Calculated properties

LDA gives β-GaS (+0.75% uniaxial strain along [0001]) a theoretical VBM–CBM gap of 1.53 eV. Experiment gives unstrained GaS (P63/mmc) a band gap of 2.5 eV.
r²SCAN+SOC predicts that MgIn2Hf3Ir6 intermetallic [Immm] (remark: doubtful: it includes the strain energy of another functional's geometry) has an excess enthalpy over a mechanical mixture of Fm-3m MgHfIr2 and Fm-3m InHfIr2 of 13.09 meV atom⁻¹.
SevenNet-l3i5 (machine-learned potential) predicts that Ru2PdAl3 intermetallic [Cmmm] has a G_Hill of 57.85 GPa, a Young's modulus E in the Hill approximation of 157.2 GPa, a Poisson's ratio (Voigt–Reuss–Hill average) of 0.359, a longitudinal sound velocity vl (polycrystalline) of 5.785 km/s, an aggregate shear-wave velocity VS of 2.712 km/s and a Debye temperature from elastic constants of 379.8 K.
r²SCAN+D3(BJ) predicts that MgYPdAg intermetallic [F-43m] has a formation enthalpy of -0.54 eV atom⁻¹.
HSE06 gives barium silver phosphide (BaAg2P4) [Fddd] a volume per atom of 23.2 Å^3/atom.
PET-MAD-S 1.6+D3(BJ) (machine-learned potential) gives cesium silver rhodium fluoride (CsAg2RhF6) [R-3] a lowest zone-centre optic mode frequency (negative when imaginary) of 33.02 1/cm.
LDA gives Al2 At3 [I41/amd] (on the lattice of Tl2At3) (remark: doubtful: the k-mesh, or the interpolation on it, may be too coarse) a DOS near EF (about ±0.2 eV) of 0.262 states/eV per atom.
r2SCAN gives Al3 In1 S2 Si2 [C2] a mass per unit volume of 2.862 g/cm³, a mean nearest-neighbour (NN) spacing of 2.424 Å, a unit cell dimension a of 12.76 Å, a b of 5.597 Å, a c of 5.699 Å and a lattice parameter β (conventional cell) of 115.7 deg.